Calculated properties

| compound | case | theory | remark | Bader charge of the reacting P atom at the transition state [e] | Bader charge of the reacting F atom at the transition state [e] |
|---|---|---|---|---|---|
| (110)-oriented GaP with a clean surface | etch step (*F)(*PH)GaF2 → the surface without it + GaF3(g) (GaF3 leaving; once the site has reacted with 3 HF), 1.25 nm² supercell | r²SCAN+rVV10 | it's only for a move to another site; the saddle may be that of another motion | -0.03 | -0.78 |